Sc₄Al₃N₇ [R3̄m], R3̄m ordering, 43% unlike pairs
functional: GGA-PBEsol
energy relative to the R-3m order with 29% unlike pairs: -0.941 meV/atom

Pb₇S₄Se₃ [R3m]
functional: DFT-LDA
energy relative to the R-3m order with 29% unlike pairs: 0.017 meV/atom